Formula	Space group	System	Functional	Result
orthorhombic ZrSi2	Cmcm	C49 (axes c < a < b), (100)-plane shear along [001], relaxed shear with all other stresses zero	r2SCAN meta-GGA	separation of the neighboring silicon atoms pulled apart most when sheared to 0% strain 2.600 Å; separation of the neighboring silicon atoms pulled apart most when sheared to 1.4% strain 2.618 Å; separation of the neighboring silicon atoms pulled apart most when sheared to 3.5% strain 2.648 Å; separation of the neighboring silicon atoms pulled apart most when sheared to 7% strain 2.702 Å; separation of the neighboring silicon atoms pulled apart most when sheared to 10.5% strain 2.761 Å
hexagonal TiSi2	P6222	C40 structure, (0001)[01-10] shear, all other stress components relaxed	r2SCAN meta-GGA	separation of the neighboring silicon atoms pulled apart most when sheared to 28% strain 2.983 Å